Simulation summary

* interstitial H in the near-interface region of the Al2O3/Al0.25Ga0.75N(0001) system, 4.6 Å into the Al0.25Ga0.75N from interface 1, the Ga face, (0001), of Al0.25Ga0.75N against Al2O3, bonded to 1 N at charge +1, bonded to 1 Al + 2 Ga at charge -1: hybrid DFT (HSE06) (remark: one site in one model; one charge is only metastable; the H stays a proton, with its electrons on the stack's own atoms; this method missed its lab check; includes rebonding) trap energy ET − Ev in Al0.25Ga0.75N band-edge reference, vertical transition 0 → +1 2.62 eV, E_rel (q: 0 → +1, after the vertical transition) 1.17 eV, total mass-weighted displacement, +1/0 3.3 amu^½ Å